bare Cu(111), reaction [C6H6N]* + HfCp2Cl2 → Cl* + [C6H6N]Hf(C5H5)2Cl (HfCp2Cl2 = dichlorobis(cyclopentadienyl)hafnium) at a full inhibitor layer of aniline (bound by aniline → C6H6N* + ½ H2; 5.4 per nm²), less one molecule per cell,, 1.48 nm² cell, gas at 10 Pa by transition-state theory on optB88-vdW//r2SCAN+rVV10 (remark: not checked against measurements; a surface atom is drawn up, over an unknown barrier; an inhibitor lifts off the surface, over an unknown barrier; an unconfirmed saddle; with estimated vibrations) -> log10 of the net rate per site in s⁻¹, ignoring competing reactions (150 °C) -21.3, log10 of the net rate per site in s⁻¹, ignoring competing reactions (250 °C) -17.0, log10 of the net rate per site in s⁻¹, ignoring competing reactions (350 °C) -13.7
bare (0001) face of ruthenium, reaction MoO2Cl2 → MoOCl2* + O* at a full inhibitor layer of acetic acid (bound by AcOH → C2H3O2* + ½ H2; 7.6 per nm²), A = 1.57 nm², P = 10 Pa by transition-state theory on r2SCAN+rVV10 (remark: not checked against measurements; the adsorbed precursor is ionized, so this holds only at about one per cell; the inhibitors move aside, over an unknown barrier; the product can fall back, so it assumes a further step that takes 1 s; with estimated vibrations) -> log10 of the net rate per site in s⁻¹, ignoring competing reactions (250 °C) -24.2, log10 of the net rate per site in s⁻¹, ignoring competing reactions (400 °C) -21.8, log10 of the net rate per site in s⁻¹, ignoring competing reactions (550 °C) -20.3